DFT results

HISS gives the Bi_Si defect in Si2N2O (disilicon dinitride oxide) in Cmc2_1 (spin magnetic moments of 1 and 0 μB in charge states 0 and -1, respectively) (remark: this method missed its lab check) a (0/-1) level relative to the valence band maximum of 2.96 eV and a (0/-1) level's depth below the conduction band minimum of 4.47 eV.
DD-r2SCAN gives C on N's site next to Ca on Al's site in wurtzite AlN in P63mc (in its lowest form at each charge) (remark: its two charges lie on unlike sites or axes; not checked against measurements) a (0/-1) level relative to the valence band maximum of 1.82 eV, a rate of change with pressure of E_T − E_V for the (0/-1) level of 7 meV/GPa and a pressure coefficient of the depth of the (0/-1) charge transition level below the conduction band edge of 37 meV/GPa.
DFT-HSE06 gives the Cr_Ga defect in ordered Ga0.5Al0.5Sb in P-4m2 (alloy with ordered site occupancies) (remark: spin-orbit coupling matters here, and is left out; less sure for a partly filled d or f shell; a charge may not be stable; this method missed its lab check) a (-1/-2) level relative to the valence band maximum of 1.05 eV and a (-1/-2) level's depth below the conduction band minimum of 0.04 eV.
DD-RSH-CAM predicts that the Bi_Se defect in wurtzite cadmium selenide in P6_3mc (remark: spin-orbit coupling matters here, and is left out; this method missed its lab check) has a (+3/+1) level relative to the valence band maximum of 0.70 eV, a (+3/+1) level's depth below the conduction band minimum of 1.41 eV, a (+1/0) level relative to the valence band maximum of 0.84 eV, a (+1/0) level's depth below the conduction band minimum of 1.26 eV, a (0/-1) level relative to the valence band maximum of 1.35 eV and a (0/-1) level's depth below the conduction band minimum of 0.75 eV.
DD-RSH-CAM gives the As_i defect in ordered Mg0.25Zn0.75Se in P-43m (alloy with ordered site occupancies) (remark: a lower state may be missing; this method missed its lab check) a (+1/-1) level relative to the valence band maximum of 2.13 eV and a (+1/-1) level's depth below the conduction band minimum of 1.24 eV.
DD-RSH-CAM predicts that the Ir_Al defect in ordered Ga0.875Al0.125As in F-43m (alloy with ordered site occupancies) (remark: spin-orbit coupling matters here, and is left out; less sure for a partly filled d or f shell; a charge may not be stable; a lower state may be missing) has a (+2/+1) level relative to the valence band maximum of 0.14 eV and a (+2/+1) level's depth below the conduction band minimum of 1.57 eV.
r2SCAN with HSE06 band edges predicts that the Ti_i defect in luzonite-type Ga0.75Al0.25As (alloy with ordered site occupancies) (remark: a lower state may be missing; less sure for a partly filled d or f shell) has a (+2/+1) level relative to the valence band maximum of 0.50 eV and a (+2/+1) level's depth below the conduction band minimum of 1.18 eV.
HISS predicts that the F_i–Al_Si pair in alpha-quartz silica (spin magnetic moments of 0 and 1 μB in charge states 0 and -1, respectively) (remark: the same atoms are lower as another defect; this method missed its lab check) has a (0/-1) level relative to the valence band maximum of 3.04 eV and a (0/-1) level's depth below the conduction band minimum of 5.93 eV.